[r2SCAN+U] TiSnO4 (P-421m): formation energy from the elements = -2.60 eV atom⁻¹
[r2SCAN+U] NaV3O7 (Pnma): formation energy from the elements = -2.40 eV atom⁻¹
[DFT-r2SCAN] BHf4N2 (C2/m): formation energy from the elements = -1.33 eV atom⁻¹
[DFT-HSE06] MgScAlO4 (C2/m): formation energy from the elements = -3.25 eV atom⁻¹
[HSEsol] Ga27As26N (P1): formation energy from the elements = -0.43 eV atom⁻¹
[r2SCAN+rVV10] alpha-magnesium metal, no spin: formation energy from the elements = 0.00 eV atom⁻¹
[r2SCAN+rVV10] cubic double perovskite strontium aluminum tantalate: formation energy from the elements = -3.44 eV atom⁻¹
[r2SCAN+rVV10] ikunolite (Bi4S3): formation energy from the elements = -0.28 eV atom⁻¹